formula; symmetry; system; theory; remark; result
SrFe2P2; I4/mmm, no. 139; -; r2SCAN+rVV10; -; net magnetization 0.0 μB per atom
Tb2Co3Ge5; Ibam; wavelength: 633, thickness: 10; PBEsol, for the best-conducting or the mean polarisation; above a zero of ε1 at 1.20 eV that is too damped to count; energy of the lowest-lying plasmon mode for the most conducting or the mean polarization 17.65 eV
MgZn4Se5; Cmc21; -; DFT-r2SCAN; -; "modulus of rigidity (G) 26 GPa; Young's modulus 68 GPa"
Th3Te4; Cmmm, no. 65; -; DFT-r2SCAN; -; ΔE_f -1.3 eV per atom
SnSiTe2; Pm, no. 6; -; Boltzmann equation in r2SCAN+rVV10; -; "wave-like tunneling fraction of the lattice thermal conductivity at 300 K from the Boltzmann transport equation with r2SCAN 4.66 %; κ_L,max/κ_L,min at 300 K (r2SCAN, BTE) 1.59; lattice contribution to the thermal conductivity along the least conducting axis at 300 K, calculated by solving the BTE with the r²SCAN functional 1.87 W m⁻¹ K⁻¹; average phonon linewidth-to-frequency ratio at 300 K from the Boltzmann transport equation with r2SCAN 3.93 %; average lattice thermal conductivity at 300 K (r2SCAN+rVV10) 2.35 W m⁻¹ K⁻¹"
CaMg4Au2; P4_2/mnm, no. 136; -; DFT-r2SCAN; -; average volume per atom 22 Å3/atom
chalcopyrite cadmium tin phosphide; -; -; r2SCAN+rVV10; -; κ_L along the highest-κ direction at 300 K (r2SCAN, BTE) 16.98 W m⁻¹ K⁻¹
Ca5ZnO6; C2/m; -; Boltzmann equation in r2SCAN; -; average phonon linewidth-to-frequency ratio at 300 K from the Boltzmann transport equation with r2SCAN 22.24 %